Calculated properties

gaseous Hf(NEt2)2, name: bis(diethylamido)hafnium / binary-encounter-Bethe (BEB) theory on G0W0 levels//ωB97X-D3(BJ) (remark: not checked against measurements) / total electron-impact ionization cross section at 8 eV 1.39 Å² / total electron-impact ionization cross section at 10 eV 3.09 Å² / total electron-impact ionization cross section at 12 eV 4.82 Å² / total electron-impact ionization cross section at 15 eV 8.63 Å² / total electron-impact ionization cross section at 20 eV 16.3 Å² / total electron-impact ionization cross section at 30 eV 26.7 Å²
alpha-Al2O3 (R-3c, No. 167), magnesium–gallium complex (Mg_{Al}–Ga_{Al}), charge +2, spin 3/2, about C1 symmetry, nucleus: O with 3 Al at 1.90 to 2.00 Å, with the most spin / HSE06 / isotropic ¹⁷O hyperfine constant A_iso -18.5 MHz / uniaxial hyperfine constant b of the oxygen-17 nucleus (A∥ = a + 2b) -40.5 MHz / CQ(¹⁷O) -12.6 MHz / ηQ 0.14 / site spin magnetisation (Voronoi-cell integration) 0.804 electrons / s-orbital spin population in the atom's PAW sphere 0.013 electrons
diffusion of the interstitial H along the Σ7 (321)[-111] symmetric tilt grain boundary in CsCl-type NiAl / PBEsol (remark: not checked against measurements) / segregation energy referenced to the identical defect in bulk NiAl (negative values favor segregation) -0.51 eV
the reaction AlCl3* + CuI* → AlCl3I* + Cu* on Al/Cu-terminated η2-CuAl(001) (axes b < c < a) / harmonic transition-state theory on rev-vdW-DF2 (remark: this method missed its lab check on barriers; the barrier may be too low, as DFT didn't follow the whole path) / log10 of the site-normalized forward rate constant in s⁻¹ at unit coverages, 200 °C -4.1 / log10 of the site-normalized forward rate constant in s⁻¹ at unit coverages, 300 °C -1.2 / log10 of the site-normalized forward rate constant in s⁻¹ at unit coverages, 400 °C 0.8 / log10 of the reverse rate constant in s⁻¹ at 300 °C, per site at unit coverages 4.7
gallium nitride GaN, manganese–beryllium complex (Mn_{Ga}–Be_{Ga}), charge +1, spin 1, about Cs symmetry, nucleus: Ga with 4 N at 1.92 to 2.04 Å, 3.19 Å from the atom with the most spin, mean of 2 alike / HSE06 (remark: the isotropic part lacks core polarization) / Fermi contact term for ⁶⁹Ga 28.8 MHz / Ga-69 dipolar hyperfine constant A_dip (A∥ = A_iso + 2A_dip) 2.28 MHz
zincblende CSi, boron–boron complex (B_{Si}–B_{C}), 3C polytype, charge +1, C3v symmetry, local vibrational mode: the 2nd highest of 2, mostly of atoms other than the defect's B and B, 2-fold degenerate, in a phonon gap / r2SCAN (remark: may depend on the cell's size and k-points) / kinetic energy fraction of the mode localized on a C neighbor at 1.64 Å from the defect B 0.20 / higher of the kinetic energy distribution (KED) fractions for the 2 carbon atoms 1.65 Å from the defect's boron 0.20 / fraction of the mode's kinetic energy on a C atom 1.65 Å from the defect's B atom (smaller fraction of 2 such atoms) 0.20 / mode KE fraction carried by the defect B closest to C 0.09
MgO (Fm-3m), F on O's site next to Ti on Mg's site, charge +1, spin 1, about C4v symmetry, nucleus: F with 5 Mg at 2.10 to 2.22 Å and 1 Ti at 2.24 Å, part of the defect, 2.24 Å from the atom with the most spin / HSE06 / site spin magnetisation (Voronoi-cell integration) 0.054 electrons / spin-up minus spin-down p occupation in the atom's PAW sphere 0.009 electrons
Zn-Si co-doped h-BN-like GaN (16.7% Zn, 16.7% Si of cation sites), constrained to be planar, 0% biaxial strain relative to the wurtzite phase's (0001) plane, one Ga32Zn8Si8N48 SQS cell / r²SCAN+rVV10 / mean qB(Ga) 1.69 e / mean qB(Zn) 1.13 e / mean qB(Si) 3.13 e / mean qB(N) -1.84 e